Simulation summary

## K2CuCl3 (space group Pnma)
r²SCAN+rVV10 results
calculated density: 2.75 g/cc
ΔE vs. competing phases: 0 meV/atom
atomization energy per atom: 3.39 eV/atom

## ZnTeO3 (space group Pnma)
r²SCAN+rVV10 results
net spin moment: 0.00 μ_B/atom

## TaNb2N3 (space group P-6)
r2SCAN results
B0: 310 GPa

## Ti3Mo2Tc2 (space group Cmcm)
r2SCAN results
elastic shear modulus: 59 GPa
modulus of elasticity in tension: 163 GPa

## Cs2Au (space group R-3m)
r²SCAN+rVV10 results
enthalpy of formation: -0.17 eV/atom

## Sc3Ti4WN8 (space group C2/m)
r2SCAN results
net spin moment: 0.00 μ_B/atom

## MgTi(BO3)2 (space group R-3)
HSE06 results
calculated smallest valence-to-conduction band separation at the same k-point: 4.69 eV

## MgZnGaS3Cl (space group Pc)
HSE06 results
atomic volume: 22.1 Å^3/atom

## Cd14SnTe16 (space group I-42m), (110) surface
r²SCAN+rVV10 results
surface energy per unit area: 0.38 J/m^2

## HgZnSbI (space group Pmma), (001) slab
r²SCAN+rVV10 results
surface energy per unit area: 0.17 J/m^2

## Y5Ge3C (space group P63/mcm), (10-12) slab
r2SCAN results
surface energy per unit area: 1.03 J/m^2

## EuMg11Si12O36 (space group Pmm2)
HSE06 results
calculated band-gap energy: 2.32 eV